At the r2SCAN-D4/SMD//B3LYP-D4 level, water attack on the Si-O linkage in the Si(OSiH₃)₃-OH cluster (a model of SiO₂), assisted by acetic acid, in aqueous solution (associative attack at 1 molar etchant, with 3 more water molecules included explicitly) (remark: this method missed its lab check) shows an effective activation Gibbs energy at 25 °C (maximum rise above the lowest preceding minimum, reactants included) of 57.8 kJ mol⁻¹ and a per-bond log10 TST rate (rate in s⁻¹) for 1 M etchant at T = 25 °C of 2.7.

At the DLPNO-CCSD(T)/CBS//B3LYP-D4 plus ωB97M-V/SMD solvation level, Si nitride Si-N bond cleavage by HF₂⁻ (SiF₃-NHSiH₃ cluster, aqueous phase) (2 additional explicit waters, etchant concentration 1 mol/L, associative mechanism, alternative to the lowest-energy path located) (remark: this method missed its lab check; ωB97M-V's Si-N barriers are far below those from measured etch rates) shows an effective activation Gibbs energy at 25 °C (maximum rise above the lowest preceding minimum, reactants included) of 30.7 kJ mol⁻¹.

At the ωB97M-V/SMD//B3LYP-D4 level, H₃O⁺-mediated Si–N hydrolysis in the SiN_x cluster model Si(NH₂)₂(OH)-NHSiH₃ in aqueous acid (associative attack at 1 molar etchant, with 2 more water molecules included explicitly) (remark: this method missed its lab check; probably overstates the barrier, as another protonated group would leave first; ωB97M-V's Si-N barriers are far below those from measured etch rates) shows an effective activation Gibbs energy at 25 °C (maximum rise above the lowest preceding minimum, reactants included) of 60.5 kJ mol⁻¹ and a per-bond log10 TST rate (rate in s⁻¹) for 1 M etchant at T = 25 °C of 2.2.

According to LC-ωPBE-D3(BJ)/SMD//B3LYP-D4, neutral hydrolysis of the Si-O bond of Si(CH₂OH)(OH)₂-OSiH₃ in water (cluster model of a low-k film or silane monolayer) (microsolvated by 3 additional waters, in pure water, associative channel) (remark: this method missed its lab check) has an effective activation Gibbs energy at 25 °C (maximum rise above the lowest preceding minimum, reactants included) of 80.0 kJ mol⁻¹ and a log10 of the Eyring rate constant per bond (s⁻¹) in pure water at 25 °C of -1.2.

At the r2SCAN-D4/SMD//B3LYP-D4 level, the aqueous cleavage of the Si-O bond of SiH(GeH3)2-OH (a cluster model of SiGe) by HF with H3O⁺ (3 further explicit waters, etchant at 1 mol/L, its parts already together, an alternative to the lowest path found, direct path with no adduct) (remark: this method missed its lab check) shows an effective activation Gibbs energy at 25 °C (maximum rise above the lowest preceding minimum, reactants included) of 49.8 kJ mol⁻¹.

At the LC-ωPBE-D3(BJ)/SMD//B3LYP-D4 level, the breaking of the germanium-germanium bond in GeH₂(GeH₃)-GeH₃ (a molecular model of germanium) by the HF₂⁻ ion in water (with 6 extra water molecules treated explicitly, 1 mol L⁻¹ etchant, direct pathway involving no adduct) (remark: this method missed its lab check; rough, as its top isn't a saddle; ωB97M-V's barriers for Ge and SiGe are far above those from measured etch rates) shows an effective activation Gibbs energy at 25 °C (maximum rise above the lowest preceding minimum, reactants included) of 166.5 kJ mol⁻¹ and a per-bond log10 TST rate (rate in s⁻¹) for 1 M etchant at T = 25 °C of -16.4.